Calculated properties

crystal & space group & case & functional & remark & result \\
\hline
Mg2CdZn2Te5 & Imm2 & (010) surface, 8.9 Å film & DFT-LDA & - & ionisation energy 5.64 eV \\
(010)-oriented PtZrSi$_2$ surface & #26 & 20.8 Å film & r2SCAN meta-GGA & doubtful: it includes the strain energy of another functional's geometry & surface formation energy 2.45 J/m^2 \\
(001)-oriented Ti$_3$CN$_2$ surface & #71 & 18.2 Å film & WC & - & calculated VBM–CBM gap 0.00 eV \\
(010)-oriented NiPdGe$_2$ surface & #11 & 5.3 Å film & DFT (PBEsol) & - & E$_{vac}$ − E$_F$ 4.49 eV \\
ordered GaSb$_{0.25}$As$_{0.75}$ & #156 & gallium-site germanium (Ge$_{\mathrm{Ga}}$) (site 3 of 4), 1 in 16 & DFT-LDA & doubtful & total magnetic moment per cell 0.001 Bohr magnetons; highest spin moment of any atom 0.000 Bohr magnetons \\
(010)-oriented MoW$_2$ surface & #69 & 4.5 Å film & DFT (PBE) & - & E$_{vac}$ − E$_F$ 4.54 eV \\
PdPtTe4O10 & P-1 & - & HSE06 hybrid DFT & - & calculated VBM–CBM gap 2.05 eV \\
(11-20)-oriented Sn$_2$PbSe$_3$ surface & #164 & 4.2 Å film & HSE06 hybrid DFT & - & electron affinity (EA) 3.30 eV \\
Ag$_3$CuBr$_4$ & #215 & - & GFN1-xTB (tight binding) & - & electron band mass 0.60 m_0 \\
MoSi & P213 & Bi substituting for Si, 25% Bi & DFT (PBEsol) & - & density of states N(E) averaged over approximately E$_F$ ± 0.4 eV 0.604 states/eV per atom \\
ZrTi3O8 & P1 & - & HSE06 hybrid DFT & - & calculated largest energy gap near the Fermi level 4.092 eV; calculated highest occupied to lowest unoccupied eigenvalue gap 4.092 eV \\
β-FeB & Pnma & (001) surface, 4.0 Å film & DFT (PBE) & - & surface formation energy 2.65 J/m^2 \\
BeCd$_5$S$_3$Se$_3$ & #156 & sulfur-site phosphorus (P$_{\mathrm{S}}$) (site 1 of 3), 1 in 12 & r2SCAN meta-GGA & - & a-axis lattice constant 4.116 Å; unit-cell parameter c 20.55 Å; average distance from the impurity site to the 4 nearest atoms 2.497 Å; change in average atomic volume -0.021 % \\
RuCoGeSi & P21 & - & MACE-MPA-0 (machine-learned potential) & - & frequency of the lowest Γ-point optical mode (negative values denote imaginary frequencies) 129.2 cm⁻¹ \\
Ni4AuCuSn2 & R-3m & neutral Ni vacancy (next to 1 Au, 3 Cu, 6 Ni and 4 Sn), 32-atom cell & DFT-LDA & - & density of states N(E) averaged over approximately E$_F$ ± 0.4 eV 0.520 states/eV per atom \\
TiSi$_2$TaC$_4$ & #156 & titanium-site lead (Pb$_{\mathrm{Ti}}$), 1 in 4 & RPBE & doubtful: it includes the strain energy of another functional's geometry & substitutional energy 4.37 eV \\